Simulation summary

Pb2ZrTiO6 (Cm) (-4.5% biaxial strain in the (010) plane) was studied in DFT-LDA, where its energy relative to the unstrained cell equals 44.48 meV/atom and its mean in-plane stress, positive in tension equals -12.59 GPa. CaIrSi3 (#107) was studied in r²SCAN, where its density of states within about 0.2 eV of the Fermi level equals 0.366 states/eV per atom. IrPt4 (I4/m) was studied in HSE, where its density of states within about 0.4 eV of the Fermi level equals 1.000 states/eV per atom. Within AM05, NbCr2Si (#40) (remark: doubtful: it includes the strain energy of another functional's geometry) is found to have a formation energy of -0.33 eV/atom.